{"formula": "GeSiC2", "sg": "P-6m2", "case": "-0.5% uniaxial strain along [0001]", "xc": "HSE06@PBE", "calculated Eg [eV]": 2.08}
{"formula": "N₂NbTi", "sg": "I4₁/amd", "xc": "r2SCAN meta-GGA", "remark": "doubtful: it includes the strain energy of another functional's geometry", "total energy with respect to the C2/m structure [meV per atom]": 11.50}
{"formula": "AsBaPt", "sg": "P2₁3", "xc": "GGA-PBE", "atomic volume [Å³ per atom]": 26.5}
{"formula": "O3-NiO₂", "case": "biaxial ε∥ = +2.4%, (0001) plane", "xc": "PBE+D3(BJ)", "lattice parameter a [Å]": 2.882, "c-axis lattice parameter [Å]": 14.12, "density [g/cm³]": 4.450, "average nearest-neighbor distance [Å]": 1.900, "min. O–1NN distance [Å]": 1.900, "distance from oxygen to the furthest atom in its first coordination sphere [Å]": 1.900}
{"formula": "GaN₅Sc₄", "sg": "C2/m", "case": "+2% (100) biaxial strain, out-of-plane dimension fixed", "xc": "GGA-PBE", "hole effective mass mh* harmonically averaged over directions [m₀]": 0.432, "average in-plane normal stress (+ tensile, − compressive) [GPa]": 8.881}
{"formula": "CRe₂SiY", "sg": "Cmcm", "xc": "GGA-PBEsol", "lattice parameter a [Å]": 3.918, "unit cell dimension b [Å]": 10.84, "c-axis lattice parameter [Å]": 7.221, "density [g/cm³]": 10.86, "average nearest-neighbor distance [Å]": 2.196, "min. Y–1NN distance [Å]": 2.703}
{"formula": "C₅Si₄Sn", "sg": "R3m", "case": "+3% (0001) biaxial strain, out-of-plane dimension fixed", "xc": "PET-OMAD-S+D3(BJ) (machine-learned potential)", "strain energy per atom [meV per atom]": 30.30, "average in-plane normal stress (+ tensile, − compressive) [GPa]": 13.54}
{"formula": "MoOS", "sg": "Cmmm", "xc": "GGA-PBE", "atomic volume [Å³ per atom]": 14.5}
{"formula": "CaSiO3", "sg": "Pm-3m", "case": "on the lattice of PbSiO3", "lab value": "unstrained CaSiO3 (wollastonite, P-1): longitudinal speed of sound 7.48 km/s, transverse speed of sound 4.26 km/s, Debye temperature 594 K (from elastic constants)", "xc": "revPBE", "Poisson's ratio (Hill)": 0.162, "longitudinal sound velocity vl (polycrystalline) [km s⁻¹]": 8.396, "shear sound speed (polycrystalline) [km s⁻¹]": 5.330, "θD from elastic constants [K]": 789.9}
{"formula": "Ge₂SSe", "sg": "R-3m", "xc": "DFT-LDA", "remark": "without LO-TO splitting", "highest phonon wavenumber at q = 0 (without LO–TO splitting) [cm-1]": 203}
{"formula": "PdScZn", "sg": "Cmcm", "xc": "AM05", "remark": "doubtful: it includes the strain energy of another functional's geometry", "ΔEf [eV/atom]": -0.71}
{"formula": "P₄Sn₃", "sg": "P6₃/m", "xc": "GGA-PBE", "density [g/cm³]": 3.764, "average nearest-neighbor distance [Å]": 2.545, "lattice parameter a [Å]": 10.88, "c-axis lattice parameter [Å]": 4.131, "mean bond length between the P site and its 3 nearest neighbours [Å]": 2.562}
{"formula": "Sr2TiRuO6", "sg": "I4/m", "xc": "GGA-PBEsol", "density of states within about 0.2 eV of the Fermi energy [states/eV per atom]": 0.548}
{"formula": "Co₄Ga₈Y", "sg": "I4/mmm", "xc": "GGA-PBE", "ΔEf [eV/atom]": -0.35}
{"formula": "Hf₂KO₆Sc", "sg": "Amm2", "case": "under an applied pressure of 10 GPa", "xc": "GGA-PBEsol", "calculated Eg [eV]": 3.56}
{"formula": "GaInN₂", "sg": "P-4m2", "case": "applied [110]–[001] shear of +1.8%", "xc": "GFN1-xTB (tight binding)", "lowest ω_opt(Γ) (< 0 if imaginary) [cm-1]": 103.0}
{"formula": "Fe3PdN", "sg": "Pm-3m", "xc": "r2SCAN meta-GGA", "total magnetic moment per atom [μB/atom]": 1.76}
{"formula": "zinc-blende AlP", "lab value": "zone-centre TO phonon 439 cm⁻¹ (sphalerite, 298 K)", "xc": "GGA-PBE", "remark": "without LO-TO splitting", "highest phonon wavenumber at q = 0 (without LO–TO splitting) [cm-1]": 428}
{"formula": "rock-salt CHf", "sg": "Fm-3m", "xc": "AM05", "remark": "without LO-TO splitting", "highest phonon wavenumber at q = 0 (without LO–TO splitting) [cm-1]": 454}
{"formula": "L12 ZnPt3", "sg": "Pm-3m", "xc": "GGA-PBE", "density of states within about 0.2 eV of the Fermi energy [states/eV per atom]": 0.857, "average Fermi velocity [10⁵ m/s]": 4.461}
{"formula": "AlNiW₄", "sg": "R-3m", "xc": "GGA-PBEsol", "density [g/cm³]": 13.57, "average nearest-neighbor distance [Å]": 2.549, "lattice parameter a [Å]": 3.789, "c-axis lattice parameter [Å]": 24.24, "mean bond length between the Al site and its 8 nearest neighbours [Å]": 2.677}
{"formula": "Nb₂S₇Sr₃", "sg": "C2/m", "xc": "GGA-PBEsol", "ΔEf [eV/atom]": -1.54}
{"formula": "GaIn", "sg": "Aem2", "xc": "r2SCAN meta-GGA", "distance from indium to the furthest atom in its first coordination sphere [Å]": 3.155}
{"formula": "Co₆MnO₈", "sg": "R-3m", "xc": "MACE-MPA-0 (machine-learned potential)", "remark": "doubtful", "lowest ω_opt(Γ) (< 0 if imaginary) [cm-1]": 86.31}